Calculated properties

crystal; symmetry; case; theory; thermopower S with 1e+18 carriers/cm³ at 600 K [μV/K]; thermopower S with 1e+19 carriers/cm³ at 600 K [μV/K]; thermopower S with 1e+20 carriers/cm³ at 600 K [μV/K]; thermopower S with 1e+21 carriers/cm³ at 600 K [μV/K]
monoclinic Ag2ZnSnTeS3; Cm; positive charge carriers (holes); HSE06 + SOC; 692; 494; 298; 113